## Ba2LaNbO6 (C2/m)
DFT-PBEsol results
remark: doubtful
hole mass (harmonic mean over directions): 3.247 m_e

## Ag6AsPS6 (R3), ε_[0001] = +1.2%, uniaxial
DFT-PBEsol results
hole mass (harmonic mean over directions): 0.520 m_e
energy relative to the unstrained cell: 0.078 meV/atom
uniaxial stress, positive in tension: 0.127 GPa

## Li2NbAsO6 (R3)
DFT-PBEsol results
remark: doubtful
hole mass (harmonic mean over directions): 2.744 m_e

## K2ClBr (P4/mmm), 4.5 GPa
DFT-PBE results
hole mass (harmonic mean over directions): 1.171 m_e

## In2GaAlO6 (P-6m2)
PW91 results
hole mass (harmonic mean over directions): 1.803 m_e

## GeSi5C6 (Cm), using the PbSi5C6 cell parameters
DFT-PBEsol results
hole mass (harmonic mean over directions): 0.438 m_e

## Sn2S3Se (Imm2), +2.4% uniaxial strain along [100], other dimensions held
GLLB-SC results
remark: doubtful
hole mass (harmonic mean over directions): 0.873 m_e

## Sc2GeSiO7 (Cm), using the In2GeSiO7 cell parameters
DFT (LDA) results
remark: doubtful
hole mass (harmonic mean over directions): 2.977 m_e

## BaSr2Ti3O9 (P-3m1)
DFT-PBE results
remark: doubtful
hole mass (harmonic mean over directions): 1.163 m_e

## Ge11Si3 (Cm)
DFT (LDA) results
hole mass (harmonic mean over directions): 0.066 m_e

## CdSn5S6 (Pm), +1.5% biaxial strain in the (010) plane, other dimensions held
rVV10 results
hole mass (harmonic mean over directions): 0.470 m_e
energy relative to the unstrained cell: 2.318 meV/atom
mean in-plane stress, positive in tension: 0.929 GPa

## AlB5N6 (P-62m), [1-100] axis strained by +3%, remaining dimensions unchanged
DFT-r2SCAN results
hole mass (harmonic mean over directions): 1.119 m_e

## La2HfN2S2 (P-6m2)
DFT-r2SCAN results
hole mass (harmonic mean over directions): 0.290 m_e

## SnSi7C8 (Cm), +4.5% shear strain between [001] and [010]
DFT (LDA) results
hole mass (harmonic mean over directions): 0.727 m_e
energy relative to the unstrained cell: 12.29 meV/atom
shear stress: 8.201 GPa

## PbAl2ZrO6 (P4/mmm)
DFT-PBEsol results
remark: doubtful
hole mass (harmonic mean over directions): 0.454 m_e

## PbSi4C5 (P3m1)
GFN1-xTB (tight binding) results
hole mass (harmonic mean over directions): 1.532 m_e

## Hf3ZrO8 (P-4m2), on the lattice of Hf3TiO8
DFT-PBEsol results
hole mass (harmonic mean over directions): 1.112 m_e

## LaScGa2O6 (I-42m)
DFT-PBEsol results
hole mass (harmonic mean over directions): 1.022 m_e

## HfO2 (Pca21), +2% biaxial strain in the (001) plane, other dimensions held
DFT-PBEsol results
hole mass (harmonic mean over directions): 1.855 m_e
mean in-plane stress, positive in tension: 9.817 GPa

## La2SiGeO7 (Cm)
DFT-PBEsol results
hole mass (harmonic mean over directions): 1.482 m_e

## Sn2SiGe7C10 (C2)
GFN1-xTB (tight binding) results
hole mass (harmonic mean over directions): 0.577 m_e

## SnSiO4 (Pmma), 1.5 GPa
DFT-r2SCAN results
remark: doubtful
hole mass (harmonic mean over directions): 1.616 m_e

## AuGaBr4, sheet, on the lattice of AgGaBr4
DFT-PBE results
remark: doubtful
hole mass (harmonic mean over directions): 2.190 m_e

## Ga4Te3Se (P3m1), +0.75% (0001) biaxial strain
PBE+D3(BJ) results
remark: doubtful: the gap is so narrow that the bands may be inverted
hole mass (harmonic mean over directions): 0.135 m_e